amorphous Zr49Bi46Al5 oxide / r2SCAN+rVV10 (remark: a learned potential made the glass) / density ρ 6.993 g/cc / tensile modulus 90.0 GPa / average cation CN 5.78 / average bond length 2.194 angstrom / energy of formation -2.64 eV per atom
non-crystalline Ta14.9Nb10.4La4.5O70.1 / r2SCAN meta-GGA (remark: a learned potential made the glass) / dielectric constant κ (static) 19.8